Computed values

crystal, case, functional, remark, result
the gas-phase dissociative electron attachment e⁻ + CH2NMe2 → NMe2 + CH2⁻, parent molecule: dimethylaminomethyl radical, PBE0-D3(BJ)//ωB97X-D3(BJ), not checked against measurements, thermodynamic threshold (T = 0 K) 3.52 eV
non-crystalline In–Ga–Zn oxide with [In]:[Ga]:[Zn] = 3:2:1, "In atom (neighbours O at 2.10, 2.11, 2.16, 2.17 and 2.21 Å; nearest metal Zn at 3.37 Å; 5.11 Å from the defect) at an O vacancy (charge +1; the missing O was bonded to 3 In; nearest metals In at 2.1 Å, In at 2.2 Å, In at 2.3 Å, Ga at 3.0 Å and Ga at 3.4 Å)", HSE06 on r2SCAN geometries, a learned potential made the glass; it may ionize in a larger cell; this form is never the stable one in HSE06, l = 0 component of the spin population in the atom's PAW augmentation sphere 0.004 electrons; p-projected spin density integrated over the atomic PAW sphere 0.002 electrons; local d spin magnetization in the PAW sphere 0.000 electrons
zincblende Al0.75Sc0.25N containing compensating cation vacancies (4.17% of cation sites) and nitrogen vacancies (4.17% of nitrogen sites), "fully relaxed Al34Sc12N46 supercell, one special quasi-random structure", r2SCAN+rVV10, -, average volume per cation 22.36 Å^3
the reaction Co(PF2)(PF3)* → Co(PF2)* + PF3* on Al/Co-terminated CoAl(110), -, harmonic transition-state theory on r2SCAN+rVV10//rev-vdW-DF2, "the same calculation in rev-vdW-DF2 missed its lab check on barriers; the saddle has no imaginary mode on a rigid slab; the energy of spin polarization is rev-vdW-DF2's; may be too high, as its change with spin is borrowed; an earlier saddle may be higher; the slab's lower magnetic state isn't used", lg(k_fwd/s⁻¹) at 200 °C 12.3; lg(k_fwd/s⁻¹) at 300 °C 12.3; lg(k_fwd/s⁻¹) at 400 °C 12.3